Simulation summary

Formula & Space group & Case & Theory & Remark & Result \\
\hline
hexagonal Ni3In & - & - & HSE06 & - & electronic density of states near the Fermi level (within about 0.2 eV) 0.349 states/eV per atom; DOS spin polarization near EF -17.40 %; maximum local spin moment 0.613 μB \\
AgInSn & C2/m & +2% uniaxial strain along [001] & r2SCAN+SOC & - & electronic density of states near the Fermi level (within about 0.2 eV) 0.439 states/eV per atom \\
ZrNbI6 & P-31m & - & r2SCAN+D3(BJ) & doubtful: a missing or small moment may come from starting with too little spin, or none & electronic density of states near the Fermi level (within about 0.2 eV) 0.930 states/eV per atom \\
Zr2AlO & P63/mmc & on the lattice of Ti2AlO & PBEsol & - & electronic density of states near the Fermi level (within about 0.2 eV) 0.545 states/eV per atom; G_VRH 119.9 GPa; E_VRH 321.2 GPa; elastic stiffness constant C11 421.1 GPa; elastic stiffness constant C12 241.5 GPa; elastic stiffness constant C13 304.6 GPa \\
NbAuMg & P6_3/mmc & - & AM05 & - & electronic density of states near the Fermi level (within about 0.2 eV) 0.844 states/eV per atom \\
SbBPAs & R3m & - & PBEsol & - & electronic density of states near the Fermi level (within about 0.2 eV) 0.231 states/eV per atom; average Fermi velocity 12.80 10⁵ m/s \\
Zr6SnBi2 & P-62m & - & mBEEF & - & electronic density of states near the Fermi level (within about 0.2 eV) 0.420 states/eV per atom \\
Ni3Au2Zn3 & P-4m2 & +1.5% uniaxial strain along [001] & r²SCAN & - & electronic density of states near the Fermi level (within about 0.2 eV) 0.393 states/eV per atom; E(ε) − E(0) 0.934 meV per atom; uniaxial normal stress (compression negative) 1.508 GPa \\